| formula | system | functional | remark | r(O-Si) [angstrom] | bond length between surface O and adsorbate Hf [angstrom] |
|---|---|---|---|---|---|
| a-SiO2 with OH coverage of 4.1 nm⁻² | surface O atom (bonded to Si, and to Hf of the adsorbate; 0.4 Å below the adsorbate-free surface's top heavy atom) beside the adsorbed product of the step O-H* + O-Hf(NEtMe)3* → (O)2Hf(NEtMe)2* + HNEtMe (earlier: Hf(NEtMe)4 binds at O-H and loses NEtMe as HNEtMe), adsorbate coverage of 0.69 per nm² | r2SCAN+rVV10 | one small patch, and a learned potential made the glass; the surface is metastable, as it has a lower form; the product may have lower forms | 1.60 | 2.01 |